DFT results

Within PBE+D3, Ga₃AsSb₂ [P3m1, trigonal] (remark: doubtful) is found to have a density of electronic states g(E) within roughly 0.2 eV on either side of the Fermi level of 0.031 states/eV per atom. A neutral In vacancy defect (site 2 of 3) in In₃AlO₆ [R3, rhombohedral] (40-atom cell) was studied in DFT (PBE), where its calculated largest spacing between adjacent energy levels near the Fermi level equals 1.480 eV and its calculated energy gap between occupied and unoccupied states equals 0.015 eV.